DFT results

Compound  Case  Method  Remark  Result
amorphous oxide of In and Ga in the atomic ratio 2:1  Ga atom (bonded to 4 O; 3.38 Å from the defect) at interstitial H (charge +1; as a hydroxyl; nearest metals In at 2.4 Å, In at 2.4 Å, In at 3.0 Å, Ga at 3.1 Å and Ga at 3.1 Å)  HSE06 on r2SCAN geometries  such values missed their lab check; a learned potential made the glass  quadrupole coupling C_Q of ⁷¹Ga 16.0 MHz
amorphous oxide of In and Ga in the atomic ratio 1:5  Ga atom (bonded to 4 O; 3.69 Å from the defect) at interstitial H (charge +1; as a hydroxyl; nearest metals Ga at 2.4 Å, Ga at 2.5 Å, In at 2.5 Å, Ga at 2.7 Å and Ga at 3.3 Å)  LAK on r2SCAN geometries  such values missed their lab check; a learned potential made the glass  quadrupole coupling C_Q of ⁷¹Ga 11.6 MHz
amorphous In-Ga-Zn-O (In:Ga:Zn = 1:4:1)  Ga atom (bonded to 4 O at 1.84 to 1.90 Å), pristine, quenched model 6  LAK on r2SCAN geometries  such values missed their lab check; a learned potential made the glass  quadrupole coupling C_Q of ⁷¹Ga -19.1 MHz
amorphous In-Ga-Zn-O (In:Ga:Zn = 10:1:1)  Ga atom (bonded to 4 O; to 5 O without the defect; 3.02 Å from the defect) at interstitial H (charge -1; as H on metal; nearest metals In at 1.7 Å, Zn at 2.2 Å, Ga at 3.0 Å, In at 3.1 Å and In at 3.5 Å)  HSE06 on r2SCAN geometries  such values missed their lab check; a learned potential made the glass; usually not the lowest form at this charge; includes a lasting rearrangement of the glass  quadrupole coupling C_Q of ⁷¹Ga 19.2 MHz
amorphous oxide of In and Ga in the atomic ratio 3:1  Ga atom (bonded to 4 O at 1.82 to 1.90 Å), pristine, quenched model 5  r2SCAN with semicore states  such values missed their lab check; a learned potential made the glass  quadrupole coupling C_Q of ⁷¹Ga -11.1 MHz
amorphous In-Ga-Zn-O (In:Ga:Zn = 3:2:1)  Ga atom (bonded to 4 O; 3.43 Å from the defect) at interstitial H (charge +1; as a hydroxyl; nearest metals In at 2.4 Å, In at 2.6 Å, Ga at 3.0 Å, In at 3.1 Å and In at 3.3 Å)  LAK on r2SCAN geometries  such values missed their lab check; a learned potential made the glass  quadrupole coupling C_Q of ⁷¹Ga 10.3 MHz
amorphous oxide of Ga and Zn in the atomic ratio 5:1  Ga atom (bonded to 5 O; 2.29 Å from the defect) at interstitial H (charge -1; as a hydroxyl; nearest metals Ga at 2.3 Å, Ga at 2.6 Å, Ga at 2.7 Å, Zn at 3.0 Å and Ga at 3.2 Å)  HSE06 on r2SCAN geometries  such values missed their lab check; a learned potential made the glass; metals trap two of the electrons; includes a lasting rearrangement of the glass  quadrupole coupling C_Q of ⁷¹Ga 10.3 MHz
amorphous In-Ga-Zn oxide (In:Ga:Zn = 1:2:1)  Ga atom (bonded to 4 O; 3.40 Å from the defect) (the lower in coupling of 2 such) at an O vacancy (charge +2; the missing O was bonded to 1 In, 1 Ga and 1 Zn; nearest metals Ga at 1.9 Å, Zn at 2.1 Å, In at 3.0 Å, In at 3.1 Å and In at 3.4 Å)  LAK on r2SCAN geometries  such values missed their lab check; a learned potential made the glass; the structure isn't a minimum in HSE06; includes a lasting rearrangement of the glass  quadrupole coupling C_Q of ⁷¹Ga -9.7 MHz
amorphous oxide of Ga and Zn in the atomic ratio 1:1  Ga atom (bonded to 4 O; 3.05 Å from the defect) at interstitial H (charge +1; as a hydroxyl; nearest metals Zn at 2.3 Å, Zn at 2.3 Å, Ga at 2.4 Å, Zn at 2.5 Å and Ga at 3.0 Å)  HSE06 on r2SCAN geometries  such values missed their lab check; a learned potential made the glass  quadrupole coupling C_Q of ⁷¹Ga -9.9 MHz
amorphous In-Ga-Zn-O (In:Ga:Zn = 2:1:3)  Ga atom (bonded to 4 O; 3.99 Å from the defect) at interstitial H (charge -1; as a hydroxyl; nearest metals Zn at 2.5 Å, Zn at 2.5 Å, In at 2.7 Å, Ga at 2.7 Å and Zn at 3.2 Å)  HSE06 on r2SCAN geometries  such values missed their lab check; a learned potential made the glass; it may ionize in a larger cell; metals trap two of the electrons, and in HSE06 such forms are almost never as stable as charge +1; the sign means little, as η is near 1  quadrupole coupling C_Q of ⁷¹Ga 12.9 MHz
amorphous In-Ga-Zn-O (In:Ga:Zn = 2:3:1)  Ga atom (bonded to 5 O; 3.88 Å from the defect) at an O vacancy holding one H (charge +1; as H on metal; the missing O was bonded to 2 In and 2 Ga; nearest metals Ga at 1.9 Å, Ga at 2.2 Å, In at 2.4 Å, In at 2.4 Å and Zn at 3.5 Å)  LAK on r2SCAN geometries  such values missed their lab check; a learned potential made the glass  quadrupole coupling C_Q of ⁷¹Ga 19.9 MHz
amorphous oxide of Ga and Zn in the atomic ratio 1:2  Ga atom (with a share of the trapped electrons; neighbours O at 1.89, 1.96 and 1.97 Å; nearest metal Zn at 2.41 Å; 5.71 Å from the defect) at interstitial H (charge -1; as a hydroxyl; nearest metals Zn at 2.2 Å, Zn at 2.4 Å, Zn at 2.4 Å, Zn at 2.5 Å and Zn at 2.6 Å)  r2SCAN  such values missed their lab check; a learned potential made the glass; metals trap two of the electrons, and in HSE06 such forms are almost never as stable as charge +1; includes a lasting rearrangement of the glass  quadrupole coupling C_Q of ⁷¹Ga -29.0 MHz; field-gradient asymmetry η 0.51
amorphous In-Ga-Zn-O (In:Ga:Zn = 1:3:6)  Ga atom (bonded to 4 O; 2.75 Å from the defect) at interstitial H (charge +1; as a hydroxyl; nearest metals Ga at 2.4 Å, Zn at 2.6 Å, Zn at 2.6 Å, Ga at 2.8 Å and Zn at 3.1 Å)  LAK on r2SCAN geometries  such values missed their lab check; a learned potential made the glass; the sign means little, as η is near 1  quadrupole coupling C_Q of ⁷¹Ga 18.9 MHz
Ga2O3 (amorphous)  Ga atom (bonded to 5 O; 3.89 Å from the defect) at interstitial H (charge +1; as a hydroxyl; nearest metals Ga at 2.4 Å, Ga at 2.5 Å, Ga at 3.0 Å, Ga at 3.1 Å and Ga at 3.2 Å)  HSE06 on r2SCAN geometries  such values missed their lab check; a learned potential made the glass; the sign means little, as η is near 1  quadrupole coupling C_Q of ⁷¹Ga 9.1 MHz
amorphous InGaZnO4 with a low mass density of 5.24 g cm⁻³  Ga atom (bonded to 4 O; 3.44 Å from the defect) at interstitial H (charge -1; as a hydroxyl; nearest metals Zn at 2.6 Å, In at 2.7 Å, Ga at 3.4 Å, Ga at 3.5 Å and Zn at 3.6 Å)  HSE06 on r2SCAN geometries  such values missed their lab check; a learned potential made the glass; metals trap two of the electrons, and in HSE06 such forms are almost never as stable as charge +1; includes a lasting rearrangement of the glass; the sign means little, as η is near 1  quadrupole coupling C_Q of ⁷¹Ga 18.6 MHz
amorphous oxide of Ga and Zn in the atomic ratio 2:1  Ga atom (bonded to 5 O; to 4 O without the defect; 2.55 Å from the defect) at interstitial H (charge +1; as a hydroxyl; nearest metals Zn at 2.4 Å, Zn at 2.5 Å, Ga at 2.6 Å, Zn at 2.7 Å and Ga at 3.0 Å)  LAK on r2SCAN geometries  such values missed their lab check; a learned potential made the glass; includes a lasting rearrangement of the glass  quadrupole coupling C_Q of ⁷¹Ga -16.0 MHz